Computed values

[PBEsol] O diffusion along the Σ19 (116)[1-10] symmetric tilt grain boundary in bcc W (remark: the same calculation in r2SCAN missed its lab check): [1-10] diffusion activation energy, migration plus any defect formation = 0.97 eV, [33-1] diffusion activation energy, migration plus any defect formation = 3.33 eV, activation energy in the easiest direction minus the bulk value = 0.76 eV, minimum Q_gb plus segregation energy, relative to lattice diffusion = -2.65 eV
[PBEsol] Co diffusion along the coincidence interface of Ru(0001) with N-terminated TiN(111), 16:13 surface unit cells, twist angle 13.9°, in-plane strain in TiN of 0.3% and 0.3% (remark: the same calculation in r2SCAN missed its lab check; an idealized interface): [2-1-10] diffusion activation energy, migration plus any defect formation = 3.29 eV, [01-10] diffusion activation energy, migration plus any defect formation = 3.29 eV, activation energy in the easiest direction minus the bulk value = -1.90 eV, minimum Q_gb plus segregation energy, relative to lattice diffusion = -2.12 eV
[PBEsol] lattice diffusion of Ge in Ru (remark: the same calculation in r2SCAN missed its lab check): sum of migration energy and any defect formation energy = 4.74 eV
[PBEsol] S diffusion along the Σ5 (001) twist grain boundary in fcc Rh (remark: the same calculation in r2SCAN missed its lab check): [310] diffusion activation energy, migration plus any defect formation = 1.16 eV, [-130] diffusion activation energy, migration plus any defect formation = 1.14 eV, activation energy in the easiest direction minus the bulk value = -1.36 eV, minimum Q_gb plus segregation energy, relative to lattice diffusion = -2.70 eV